Computed values

* MgSiN$_2$ (No. 166), substitutional gold on the magnesium site (AuMg), on 1 of 7 sublattice sites: GGA-PBEsol ΔE$_{sub}$ 6.67 eV
* Ga$_4$Al$_2$P$_5$N (No. 5), substitutional silicon on the aluminum site (SiAl), on 1 of 6 sublattice sites: r²SCAN ΔE$_{sub}$ 1.87 eV
* ordered HgTe$_{0.75}$S$_{0.25}$ (No. 215), substitutional chlorine on the tellurium site (ClTe), on 1 of 12 sublattice sites: GGA-PBEsol ΔE$_{sub}$ -0.31 eV
* AgCrSe2 (R3m), Cu substituting for Ag, 1 in 7: SevenNet-0 (machine-learned potential) ΔE$_{sub}$ 0.11 eV
* TaNbC2 (P3m1), Mo substituting for Ta, 1 in 9: GGA-PBEsol ΔE$_{sub}$ 0.05 eV
* ordered Ga$_{0.5}$Al$_{0.5}$As (No. 115), substitutional silicon on the aluminum site (SiAl), +2% biaxial strain in the (001) plane, 1/8 doping: SevenNet-0 (machine-learned potential) ΔE$_{sub}$ 1.05 eV
* 8H-ZnS, substitutional chlorine on the sulfur site (ClS) (site 1 of 4), on 1 of 24 sublattice sites: GGA-PBE ΔE$_{sub}$ 1.57 eV
* MoSSe (No. 2), substitutional indium on the molybdenum site (InMo) (site 1 of 2), on 1 of 8 sublattice sites: vdW-DF-cx (remark: doubtful: it includes the strain energy of another functional's geometry) ΔE$_{sub}$ 4.92 eV